First-principles data

SrZr2NbN5 (space group Pnma)
functional: r²SCAN
energy of formation: -1.6 eV per atom

Au2 In1 Si3 Sn2 (space group P-3m1, trigonal)
functional: r²SCAN
energy of formation: -0.1 eV per atom

Ag2 Cd1 Ge1 Te4 (space group I-42m, tetragonal)
functional: r2SCAN+rVV10
energy of formation: -0.2 eV per atom

GeBN2Cl (space group P21)
functional: r2SCAN+rVV10
energy of formation: -0.8 eV per atom

Al2 Mo1 O6 (space group C2, monoclinic)
functional: r²SCAN
energy of formation: -2.6 eV per atom

Ta12CrAl5C6 (space group P-62m)
functional: r²SCAN
energy of formation: -0.5 eV per atom

Mn1 O3 Ti17 (space group R3m, rhombohedral)
functional: r²SCAN
energy of formation: -0.8 eV per atom

Pd1 Sc1 Te3 (space group Cmcm, orthorhombic)
functional: r2SCAN+rVV10
energy of formation: -0.8 eV per atom